Simulation summary

Task: estimate the r2SCAN result for ZrAgAu (space group P$\bar{6}$m2).
Answer: DOS(E$_{F}$) (with SOC) 0.65 per eV per atom

Task: estimate the r2SCAN result for TiTaWRh (space group F-43m).
Answer: DOS(E$_{F}$) (with SOC) 0.29 per eV per atom and E$_{coh}$ with spin-orbit coupling 6.63 eV atom⁻¹

Task: estimate the r2SCAN result for AcNpN2F (space group P4/nmm).
Answer: DOS(E$_{F}$) (with SOC) 0.18 per eV per atom

Q: What does r2SCAN give for Hf2Pt3Zn2 (space group C2/m)?
A: The DOS(E$_{F}$) (with SOC) is 0.32 per eV per atom and the E$_{coh}$ with spin-orbit coupling is 5.21 eV atom⁻¹.

Task: estimate the r2SCAN result for RhPtGe4 (space group C2/c).
Answer: DOS(E$_{F}$) (with SOC) 0.33 per eV per atom

Q: What does r2SCAN give for Cu3K2S5U (space group Cmcm)?
A: The DOS(E$_{F}$) (with SOC) is 0.31 per eV per atom.

Q: What does r2SCAN give for LaPdAu4 (space group F-43m)?
A: The DOS(E$_{F}$) (with SOC) is 0.56 per eV per atom.

Q: What does r2SCAN give for PmYbS$_{3}$ (space group Cmcm) (remark: 4f levels left out)?
A: The DOS(E$_{F}$) (with SOC) is 0.25 per eV per atom.

Task: estimate the r2SCAN+rVV10 result for Rb$_{2}$MgGaSb$_{2}$ (space group Ibam).
Answer: DOS(E$_{F}$) (with SOC) 0.12 per eV per atom

Task: estimate the r2SCAN result for MgNiAu$_{2}$ (space group P4/mmm).
Answer: DOS(E$_{F}$) (with SOC) 0.25 per eV per atom

Task: estimate the r2SCAN result for Zr$_{2}$RhAu (space group Amm2).
Answer: DOS(E$_{F}$) (with SOC) 0.63 per eV per atom

Q: What does r2SCAN give for La$_{2}$Pt$_{8}$B (space group Amm2)?
A: The DOS(E$_{F}$) (with SOC) is 0.34 per eV per atom and the E$_{coh}$ with spin-orbit coupling is 5.88 eV atom⁻¹.

Task: estimate the r2SCAN result for YMgPt$_{4}$Si$_{2}$ (space group Amm2).
Answer: DOS(E$_{F}$) (with SOC) 0.32 per eV per atom and E$_{coh}$ with spin-orbit coupling 5.42 eV atom⁻¹

Q: What does r2SCAN+rVV10 give for As$_{4}$Te$_{3}$ (space group R$\bar{3}$m)?
A: The DOS(E$_{F}$) (with SOC) is 0.04 per eV per atom.

Q: What does r2SCAN give for Au$_{4}$Ge (space group P4/nbm)?
A: The DOS(E$_{F}$) (with SOC) is 0.23 per eV per atom.

Q: What does r2SCAN give for Y$_{3}$Ir$_{7}$Si$_{4}$ (space group C2/m)?
A: The DOS(E$_{F}$) (with SOC) is 0.31 per eV per atom and the E$_{coh}$ with spin-orbit coupling is 6.41 eV atom⁻¹.

Task: estimate the r2SCAN result for Y3Pt2Zn9 (space group Immm).
Answer: DOS(E$_{F}$) (with SOC) 0.41 per eV per atom and E$_{coh}$ with spin-orbit coupling 3.13 eV atom⁻¹

Q: What does r2SCAN give for Ca2Au3Sn5 (space group Cmc21)?
A: The DOS(E$_{F}$) (with SOC) is 0.34 per eV per atom.

Task: estimate the r2SCAN result for InSn$_{5}$ (space group P$\bar{1}$).
Answer: DOS(E$_{F}$) (with SOC) 0.45 per eV per atom

Q: What does r2SCAN give for LaPt$_{2}$Si$_{2}$ (space group P4/nmm)?
A: The DOS(E$_{F}$) (with SOC) is 0.48 per eV per atom and the E$_{coh}$ with spin-orbit coupling is 5.87 eV atom⁻¹.

Task: estimate the r2SCAN result for PtAgZn$_{2}$ (space group P4/mmm).
Answer: DOS(E$_{F}$) (with SOC) 0.21 per eV per atom

Q: What does r2SCAN give for MoFe$_{2}$Pt$_{8}$ (space group C2/m)?
A: The DOS(E$_{F}$) (with SOC) is 0.65 per eV per atom.

Task: estimate the r2SCAN+rVV10 result for CaZn$_{2}$BiSb (space group P3m1).
Answer: DOS(E$_{F}$) (with SOC) 0.04 per eV per atom

Q: What does r2SCAN give for Hf$_{3}$ZrZn$_{4}$ (space group P4/mmm)?
A: The DOS(E$_{F}$) (with SOC) is 0.20 per eV per atom and the E$_{coh}$ with spin-orbit coupling is 3.95 eV atom⁻¹.